TaNb14Zn (P4/mmm); DFT-r2SCAN; mean Bader atomic volume of tantalum: 18.8 Å³; mean Bader atomic volume of niobium: 17.8 Å³; mean Bader atomic volume of zinc: 17.5 Å³
Hf8Ni3Ag (P4/mmm); DFT-r2SCAN; mean Bader atomic volume of hafnium: 17.7 Å³; mean Bader atomic volume of nickel: 18.3 Å³; mean Bader atomic volume of silver: 22.9 Å³
LaMgAgAl (F-43m); DFT-r2SCAN; mean Bader atomic volume of lanthanum: 23.5 Å³; mean Bader atomic volume of magnesium: 7.9 Å³; mean Bader atomic volume of silver: 29.7 Å³; mean Bader atomic volume of aluminum: 32.4 Å³
Pt9AgSn2 (P4/mmm); DFT-r2SCAN; mean Bader atomic volume of platinum: 17.0 Å³; mean Bader atomic volume of silver: 13.6 Å³; mean Bader atomic volume of tin: 13.3 Å³
EuMgH4 (Cmc21); DFT-r2SCAN; mean Bader atomic volume of europium: 19.9 Å³; mean Bader atomic volume of magnesium: 5.7 Å³; mean Bader atomic volume of hydrogen: 11.1 Å³
RbGeH2 (C2); r2SCAN+rVV10; mean Bader atomic volume of rubidium: 30.2 Å³; mean Bader atomic volume of germanium: 32.6 Å³; mean Bader atomic volume of hydrogen: 12.7 Å³
In2Ga7 (P-31m); DFT-r2SCAN; mean Bader atomic volume of indium: 22.9 Å³; mean Bader atomic volume of gallium: 19.8 Å³
MnB (I41/amd); DFT-r2SCAN; mean Bader atomic volume of manganese: 8.9 Å³; mean Bader atomic volume of boron: 7.9 Å³
Y3FeAl3Sn2 (P-62m); DFT-r2SCAN; mean Bader atomic volume of yttrium: 16.6 Å³; mean Bader atomic volume of iron: 23.5 Å³; mean Bader atomic volume of aluminum: 17.0 Å³; mean Bader atomic volume of tin: 35.7 Å³
Ta3NbAu (P-1); DFT-r2SCAN; mean Bader atomic volume of tantalum: 17.1 Å³; mean Bader atomic volume of niobium: 16.0 Å³; mean Bader atomic volume of gold: 21.6 Å³
SrAl2O4 (C2); DFT-r2SCAN; mean Bader atomic volume of strontium: 18.0 Å³; mean Bader atomic volume of aluminum: 3.5 Å³; mean Bader atomic volume of oxygen: 17.9 Å³
YScGa6 (P-6m2); DFT-r2SCAN; mean Bader atomic volume of yttrium: 15.6 Å³; mean Bader atomic volume of scandium: 12.3 Å³; mean Bader atomic volume of gallium: 19.6 Å³
Nb2MoIr (P4/mmm); DFT-r2SCAN; mean Bader atomic volume of niobium: 13.5 Å³; mean Bader atomic volume of molybdenum: 17.1 Å³; mean Bader atomic volume of iridium: 21.4 Å³
Co2CrIn (Fm-3m); DFT-r2SCAN; mean Bader atomic volume of cobalt: 13.7 Å³; mean Bader atomic volume of chromium: 11.5 Å³; mean Bader atomic volume of indium: 15.7 Å³
YTiSbO6 (P-31c); DFT-r2SCAN; mean Bader atomic volume of yttrium: 12.9 Å³; mean Bader atomic volume of titanium: 6.8 Å³; mean Bader atomic volume of antimony: 8.8 Å³; mean Bader atomic volume of oxygen: 14.0 Å³
Y5In3 (I4/mcm); DFT-r2SCAN; mean Bader atomic volume of yttrium: 20.3 Å³; mean Bader atomic volume of indium: 42.4 Å³
Zr4GaC2P (P-6m2); DFT-r2SCAN; mean Bader atomic volume of zirconium: 13.3 Å³; mean Bader atomic volume of gallium: 25.7 Å³; mean Bader atomic volume of carbon: 15.3 Å³; mean Bader atomic volume of phosphorus: 21.8 Å³
CsKEu2Bi2 (P4mm); r2SCAN+rVV10; mean Bader atomic volume of cesium: 45.6 Å³; mean Bader atomic volume of potassium: 29.1 Å³; mean Bader atomic volume of europium: 26.8 Å³; mean Bader atomic volume of bismuth: 70.2 Å³
K2OsCOBr5 (Pnma); r2SCAN+rVV10; mean Bader atomic volume of potassium: 22.8 Å³; mean Bader atomic volume of osmium: 15.3 Å³; mean Bader atomic volume of carbon: 9.7 Å³; mean Bader atomic volume of oxygen: 17.8 Å³; mean Bader atomic volume of bromine: 36.0 Å³
VTc2O9 (Cmc21); r2SCAN+rVV10; mean Bader atomic volume of vanadium: 7.2 Å³; mean Bader atomic volume of technetium: 10.7 Å³; mean Bader atomic volume of oxygen: 15.9 Å³
C10H8Br4Cu2S8 (P21/c); r2SCAN+rVV10; mean Bader atomic volume of copper: 13.8 Å³; mean Bader atomic volume of carbon: 9.6 Å³; mean Bader atomic volume of hydrogen: 6.0 Å³; mean Bader atomic volume of sulfur: 21.9 Å³; mean Bader atomic volume of bromine: 38.2 Å³
SrCu2P2 (I4/mmm); DFT-r2SCAN; mean Bader atomic volume of strontium: 16.7 Å³; mean Bader atomic volume of copper: 13.1 Å³; mean Bader atomic volume of phosphorus: 20.1 Å³
C9H18Cl2N6OS (P-1); r2SCAN+rVV10; mean Bader atomic volume of carbon: 8.4 Å³; mean Bader atomic volume of hydrogen: 4.4 Å³; mean Bader atomic volume of oxygen: 19.4 Å³; mean Bader atomic volume of nitrogen: 14.4 Å³; mean Bader atomic volume of sulfur: 26.2 Å³; mean Bader atomic volume of chlorine: 34.5 Å³
AuScS2 (R-3m); DFT-r2SCAN; mean Bader atomic volume of gold: 29.0 Å³; mean Bader atomic volume of scandium: 10.1 Å³; mean Bader atomic volume of sulfur: 25.9 Å³
Hf2MnCu (Fm-3m); DFT-r2SCAN; mean Bader atomic volume of hafnium: 14.6 Å³; mean Bader atomic volume of manganese: 18.4 Å³; mean Bader atomic volume of copper: 16.5 Å³
ZrTa2B6 (P6/mmm); DFT-r2SCAN; mean Bader atomic volume of zirconium: 11.0 Å³; mean Bader atomic volume of tantalum: 11.8 Å³; mean Bader atomic volume of boron: 8.4 Å³
La2Au3Zn (Fmmm); DFT-r2SCAN; mean Bader atomic volume of lanthanum: 22.1 Å³; mean Bader atomic volume of gold: 27.0 Å³; mean Bader atomic volume of zinc: 17.8 Å³
Ba2CuAu3 (Fmmm); DFT-r2SCAN; mean Bader atomic volume of barium: 26.7 Å³; mean Bader atomic volume of copper: 20.3 Å³; mean Bader atomic volume of gold: 30.5 Å³
La2Au6Ga (P-3m1); DFT-r2SCAN; mean Bader atomic volume of lanthanum: 20.8 Å³; mean Bader atomic volume of gold: 23.3 Å³; mean Bader atomic volume of gallium: 13.9 Å³
RbNa2H3 (Immm); DFT-r2SCAN; mean Bader atomic volume of rubidium: 30.1 Å³; mean Bader atomic volume of sodium: 10.5 Å³; mean Bader atomic volume of hydrogen: 19.6 Å³
Cs3Na3CdBr8 (R-3m); r2SCAN+rVV10; mean Bader atomic volume of cesium: 38.1 Å³; mean Bader atomic volume of sodium: 9.9 Å³; mean Bader atomic volume of cadmium: 17.5 Å³; mean Bader atomic volume of bromine: 42.1 Å³
PtIrTe4 (P2/m); r2SCAN+rVV10; mean Bader atomic volume of platinum: 21.1 Å³; mean Bader atomic volume of iridium: 20.3 Å³; mean Bader atomic volume of tellurium: 26.6 Å³